DFT results

CaP3 (C2/m, no. 12), (110) slab, 10.6 Å thick layer by LDA => work function 4.2 eV